We ran HISS on Li interstitial near the SiO₂/Si₃N₄ interface (3.2 Å into the amorphous SiO2 from interface 2, bonded to 3 O at charge +1) (remark: one site in one model; shallow levels aren't counted) and found that its stable charge state across the a-Si₃N₄ band gap is 1 e.